Calculated properties

Q: What does optB88-vdW//rev-vdW-DF2 give for the elementary step CH3C(CH3)N* + O* → CH3C(CH2)N* + OH* on Mo(110) (remark: not checked against measurements)?
A: The reaction energy (each species adsorbed separately) is 0.56 eV.

Task: estimate the optB88-vdW//rev-vdW-DF2 result for the surface reaction Ni(CH3C(O)CHC(CH2)O)(acac)(ads) → Ni(acac)(ads) + CH3C(O)CHC(CH2)O(ads) on the Ni/Si termination of NiSi(111) (acac: acetylacetonate) (remark: this method puts whole depositions too far uphill; close to its periodic image, so may depend on the cell's size).
Answer: reaction energy (each species adsorbed separately) -0.93 eV

Q: What does PBE0-D3(BJ) on r2SCAN+rVV10 geometries give for the reaction Si-N + H2O → Si-OH + H-N of one molecule with one Si-N bond in amorphous SiOCN with 11% H (modelled as Si40O40N18C10H14) (lowest found in a search over such bonds) (remark: the same calculation in r2SCAN+rVV10 missed its lab check on reaction energies; the glass is a bond-switching model)?
A: The reaction energy (from the free gas and the empty glass, negative if favourable) is -1.47 eV.

Q: What does r2SCAN on r2SCAN+rVV10 geometries give for the reaction Si-O + H2O → Si-OH + H-O of one molecule with one Si-O bond in organosilicate glass (SiCOH) with CH3/Si = 1/3 (Si30C10O55H30 model) (site-averaged over 3 representative bonds) (remark: the same calculation in r2SCAN+rVV10 missed its lab check on reaction energies; the glass is a bond-switching model)?
A: The reaction energy (from the free gas and the empty glass, negative if favourable) is 0.44 eV.